Calculated properties

Substitutional Al on the vanadium site in VCo₃ (No. 221) (substituted fraction x = 1/8) was studied in PBEsol, where its D(E) averaged from about 0.4 eV below to about 0.4 eV above EF equals 1.102 states/eV per atom.

A neutral Cu-on-Ge antisite (site 3 of 3) in Ca2AuCu3Ge4 (P-4m2) (30-atom cell) was studied in LDA, where its D(E) averaged from about 0.4 eV below to about 0.4 eV above EF equals 0.406 states/eV per atom.